| Crystal | Symmetry | Case | Functional | Remark | Result | experiment |
|---|---|---|---|---|---|---|
| orthorhombic Fe2Ni3 | No. 71 | - | WC | - | density of electronic states g(E) within roughly 0.4 eV on either side of the Fermi level 0.944 states/eV per atom; DOS spin polarization near E_F -49.15 %; largest local spin magnetic moment μ_spin 2.687 Bohr magnetons | - |
| tetragonal NbC | No. 139 | S atom occupying a C lattice site (S_{C}), +1.6% equibiaxial strain parallel to (001), S doping level 25% | rSCAN | - | density of electronic states g(E) within roughly 0.4 eV on either side of the Fermi level 0.429 states/eV per atom | - |
| rhombohedral TiNbRu4Al2 | No. 166 | - | r2SCAN+D3(BJ) | doubtful | density of electronic states g(E) within roughly 0.4 eV on either side of the Fermi level 0.448 states/eV per atom | - |
| tetragonal Ti4Nb3Al9 | No. 123 | neutral Al antisite on the Ti site (Al_{Ti}) (site 3 of 3), calculated in a cell of 32 atoms | GGA-PBE | - | density of electronic states g(E) within roughly 0.4 eV on either side of the Fermi level 0.557 states/eV per atom | - |
| rhombohedral Al3In | No. 166 | Sn atom occupying an In lattice site (Sn_{In}), -1.5% equibiaxial strain parallel to (111), Sn doping level 25% | LDA | - | density of electronic states g(E) within roughly 0.4 eV on either side of the Fermi level 0.415 states/eV per atom | - |
| cubic AgIr3 | No. 221 | - | LAK | - | density of electronic states g(E) within roughly 0.4 eV on either side of the Fermi level 1.403 states/eV per atom; ΔE_mix vs. Fm-3m Ir and Fm-3m Ag 508.5 meV per atom | - |
| orthorhombic PdZnAl4 | No. 23 | neutral Pd vacancy (V_{Pd}), (100)-oriented, in-plane biaxial strain of -1.2%, supercell size 24 atoms | PW91 | - | density of electronic states g(E) within roughly 0.4 eV on either side of the Fermi level 0.358 states/eV per atom | - |
| tetragonal La2Pd2Cd | No. 127 | - | revPBE | - | density of electronic states g(E) within roughly 0.4 eV on either side of the Fermi level 0.643 states/eV per atom | - |
| tetragonal Si4Ge3C | No. 111 | neutral Ge vacancy (V_{Ge}) (site 2 of 2), (001)-oriented, in-plane biaxial strain of -3%, supercell size 32 atoms | WC | - | density of electronic states g(E) within roughly 0.4 eV on either side of the Fermi level 0.249 states/eV per atom | - |
| Re2C | P63/mmc | - | GGA-PBEsol | - | density of electronic states g(E) within roughly 0.4 eV on either side of the Fermi level 0.262 states/eV per atom | - |
| hexagonal ZrTaAlC | No. 187 | Hf atom occupying a Zr lattice site (Hf_{Zr}), 12.5% Hf-doped | optB88-vdW | - | density of electronic states g(E) within roughly 0.4 eV on either side of the Fermi level 0.350 states/eV per atom | - |
| orthorhombic CoNi3Si8 | No. 47 | neutral Co self-interstitial (Co_{i}), calculated in a cell of 24 atoms | LAK | - | density of electronic states g(E) within roughly 0.4 eV on either side of the Fermi level 0.154 states/eV per atom | - |
| trigonal Ti3Co3Ge2Si | No. 143 | - | PBE+D2 | doubtful: the average over energy may be far from the value at the Fermi level itself, and can even change the other way | density of electronic states g(E) within roughly 0.4 eV on either side of the Fermi level 0.737 states/eV per atom | - |
| trigonal WZrS3Se | No. 156 | neutral Zr antisite on the W site (Zr_{W}), calculated in a cell of 24 atoms | GGA-PBE | doubtful: the average over energy may be far from the value at the Fermi level itself, and can even change the other way | density of electronic states g(E) within roughly 0.4 eV on either side of the Fermi level 0.433 states/eV per atom | - |
| trigonal Hf3CN2 | No. 164 | O atom occupying a C lattice site (O_{C}), 1 in every 4 substituted | vdW-DF-C09 | - | density of electronic states g(E) within roughly 0.4 eV on either side of the Fermi level 0.274 states/eV per atom | - |
| tetragonal Fe2As | No. 129 | - | GGA-PBEsol | - | density of electronic states g(E) within roughly 0.4 eV on either side of the Fermi level 0.999 states/eV per atom; DOS spin polarization near E_F -54.21 %; largest local spin magnetic moment μ_spin 2.170 Bohr magnetons | ordered moment = 2.05 μB (Cu2Sb type, for Fe, M(II) site) |